| compound | system | theory | remark | result |
|---|---|---|---|---|
| hydroxyl-terminated MgO(111) slab with 13.1 bridging OH per nm², modified by substituting Br for 13.1 OH per nm² | 0.92 nm² surface cell | HSE06//r²SCAN+rVV10 | a rebuilt layer, which a real surface needn't reach | change in the vacuum level from the unmodified surface, with potentials aligned deep in the slab 3.93 eV |
| hydroxylated monoclinic HfO<sub>2</sub>(-111) surface (2.3 terminal OH/nm², 2.3 bridging OH/nm²) | surface O atom (bonded to 3 Hf, and to Ta of the adsorbate; 1.1 Å below the adsorbate-free surface's top heavy atom) beside the adsorbed product of the step O-Ta(NMe2)4* + H2O → O-Ta(NMe2)3(OH)* + HNMe2 (earlier: Ta(NMe2)5 binds at O-H and loses NMe2 as HNMe2), surface concentration Γ = 0.76 nm⁻² | HSE06 ΔSCF on r²SCAN+rVV10 geometries | its lab check passed, but had no case like this; the product may have lower forms | O 1s BE (vs. E<sub>vac</sub> of the adsorbate-free surface, one-point calibration to experiment) 535.30 eV; ΔBE(O 1s) vs. the substrate peak 0.10 eV |
| wurtzite AlN with zirconium substituted on 6.25% of cation sites and a compensating cation-vacancy concentration of 2.08% of cation sites | (0001) film, ε<sub>xx</sub> = ε<sub>yy</sub> = -1%, single SQS cell (Al<sub>44</sub>Zr<sub>3</sub>N<sub>48</sub>), lowest unconstrained switching pathway found, 48 f.u. switched | r²SCAN+rVV10 | not checked against measurements | polarization reversal barrier 76.4 meV per formula unit |
| shorted metal-ferroelectric-metal structure of Pca2_1 Hf<sub>0.5</sub>Zr<sub>0.5</sub>O<sub>2</sub>(001) with Mo(110) as top and bottom electrodes | 8 cation planes, ordered alloy film, bcc Mo strained in-plane to the film, monodomain with abrupt interfaces, P from cubic fluorite, up-polarized (bottom to top), one interstitial H between planes 7 and 8 of cations from the bottom, density one per 79 Å², neutral cell, planes numbered from the interface P points away from | r²SCAN+rVV10 | not checked against measurements | Bader charge averaged over the cations in cation plane 1 2.45 e; Bader charge averaged over the cations in cation plane 2 2.67 e; Bader charge averaged over the cations in cation plane 3 2.67 e; Bader charge averaged over the cations in cation plane 4 2.67 e; Bader charge averaged over the cations in cation plane 5 2.67 e; Bader charge averaged over the cations in cation plane 6 2.67 e |
| zinc blende Al0.75Sc0.25N with Si on 4.17% of the cation sites and C on 4.17% of the anion sites | stress-free, one quasi-random Al34Sc12Si2C2N46 cell | HSE06 on r²SCAN+rVV10 geometries | this method missed its lab check | theoretical band gap (counting any defect levels) 3.38 eV |
| scission of surface-bound CHC(CH)O into surface-bound CHCO and CH on the Al/Ru termination of RuAl(110) | - | RPBE//rev-vdW-DF2 | - | barrier height from the adsorbed reactant to the transition state 0.43 eV |
| amorphous gallium zinc oxide with an atomic Ga:Zn ratio of 1:1 | Zn atom (bonded to 4 O; 2.98 Å from the defect) at interstitial H (charge -1; as a hydroxyl; nearest metals Zn at 2.4 Å, Zn at 2.5 Å, Ga at 2.6 Å, Zn at 2.7 Å and Ga at 2.9 Å) | LAK on r²SCAN geometries | such values missed their lab check; a learned potential made the glass; metals trap two of the electrons | ⁶⁷Zn NQCC (C_Q) 29.4 MHz |
| hydroxylated (101) face of α-cristobalite SiO<sub>2</sub> with 4.9 OH nm⁻² present as single silanols | band of the bend of OH bonded to Si (the higher in wavenumber of 2 such; one mode per cell) at the reacting site after the step Ru(chd)(CO)3 → Ru(chd)(CO)2* + CO (chd = 1,3-cyclohexadiene), cell area 1.6 nm² | r²SCAN+rVV10 | not checked against measurements; the product may have lower forms | integrated IR absorption intensity per cell, polarised along the surface normal 0.0 km/mol |